Simulation summary

1. indium gallium zinc oxide InGaZnO$_4$ [P2/m], Zn$_{Ga}$, chemically ordered cations, lowest-energy relaxed structure in each charge state: HSEsol (remark: the supercell may bias an open shell's anisotropy; not checked against measurements) lowest eigenvalue of the elastic dipole tensor in charge state 0 (positive for lattice expansion) 1.7 eV, intermediate eigenvalue of the elastic dipole tensor in charge state 0 (positive for lattice expansion) 3.7 eV, highest principal component of the elastic dipole tensor, P$_{max}$ (charge state 0, positive for expansion of the host) 5.0 eV
2. a-SiO$_2$ slab with 4.1 surface OH per nm², acetic acid adsorbed, slab cell with a surface area of 1.45 nm²: r2SCAN+rVV10 (remark: one patch of a glass that a learned potential made; the slab has a lower form) Δμ$_z$ of the cell on adsorption, with z along the outward normal and positive meaning positive end outward -0.17 e Å, ZPE correction to E$_{ads}$ 0.08 eV, harmonic adsorption entropy at 250 °C and 1 bar -182 J/(mol K)